First-principles data

At the r²SCAN+rVV10 level, (Mg, Ge)-codoped w-AlN with Mg on 16.7% and Ge on 16.7% of cation sites (σ = 0, single SQS configuration, Al₃₂Mg₈Ge₈N₄₈) shows an Al effective coordination number of 3.9, a mean Al bond length of 1.889 angstrom, a Mg effective coordination number of 3.9, a mean Mg bond length of 2.035 angstrom, a Ge effective coordination number of 3.9 and a mean Ge bond length of 1.872 angstrom. At the r²SCAN+rVV10 level, wurtzite Al₀.₇₅Sc₀.₂₅N with 8.33% La on the cation sublattice ((0001) film, equibiaxial strain -3%, one SQS realization, cell contents Al₃₂Sc₁₂La₄N₄₈) shows an Al effective coordination number of 4.0, a mean Al bond length of 1.890 angstrom, a La effective coordination number of 4.0, a mean La bond length of 2.297 angstrom, a Sc effective coordination number of 3.9 and a mean Sc bond length of 2.067 angstrom. According to r²SCAN+rVV10, (Mg, Ti)-codoped w-AlN with Mg on 4.17% and Ti on 4.17% of cation sites (σ = 0, single SQS configuration, Al₄₄Mg₂Ti₂N₄₈) has an Al effective coordination number of 4.0, a mean Al bond length of 1.890 angstrom, a Mg effective coordination number of 4.0, a mean Mg bond length of 2.035 angstrom, a Ti effective coordination number of 4.0 and a mean Ti bond length of 1.919 angstrom. At the r²SCAN+rVV10 level, rock salt Al0.75Sc0.25N with In on 12.5% of the cation sites (stress-free, one quasi-random Al30Sc12In6N48 cell) shows an Al effective coordination number of 5.8, a mean Al bond length of 2.071 angstrom, a Sc effective coordination number of 5.9, a mean Sc bond length of 2.179 angstrom, an In effective coordination number of 5.9 and a mean In bond length of 2.217 angstrom. At the r²SCAN+rVV10 level, oxygen-doped wurtzite Al₀.₆₇Sc₀.₃₃N (12.5% of the anion sites) with 4.17% compensating cation vacancies (σ = 0, single SQS configuration, Al₃₀Sc₁₆N₄₂O₆) shows an Al effective coordination number of 4.0, a mean Al bond length of 1.898 angstrom, a Sc effective coordination number of 4.0, a mean Sc bond length of 2.067 angstrom, a N effective coordination number of 3.8 and a mean N bond length of 1.941 angstrom. At the r²SCAN+rVV10 level, Al-doped m-HfO₂ (P21/c), 6.25 cat% Al, with 1.56% compensating O vacancies (Hf₃₀Al₂O₆₃ SQS supercell, one configuration, matched to the polar phase's (111) plane at +3% biaxial strain, own lowest-energy orientation) shows an Al effective coordination number of 5.0, a mean Al bond length of 1.920 angstrom, a Hf effective coordination number of 6.6, a mean Hf bond length of 2.121 angstrom, an O effective coordination number of 3.3 and a mean O bond length of 2.107 angstrom. According to r²SCAN+rVV10, rock-salt AlN with 18.8% Zr substitution and 6.25% compensating cation vacancies (both per cation site) (σ = 0, single SQS configuration, Al₃₆Zr₉N₄₈) has an Al effective coordination number of 5.6, a mean Al bond length of 2.041 angstrom, a Zr effective coordination number of 5.7, a mean Zr bond length of 2.151 angstrom, a N effective coordination number of 5.3 and a mean N bond length of 2.062 angstrom. At the r²SCAN+rVV10 level, (Zn, Hf)-codoped w-AlN with Zn on 8.33% and Hf on 8.33% of cation sites ((0001) film, equibiaxial strain 0%, one SQS realization, cell contents Al₄₀Zn₄Hf₄N₄₈) shows an Al effective coordination number of 4.0, a mean Al bond length of 1.894 angstrom, a Zn effective coordination number of 3.9, a mean Zn bond length of 2.035 angstrom, a Hf effective coordination number of 4.0 and a mean Hf bond length of 2.037 angstrom.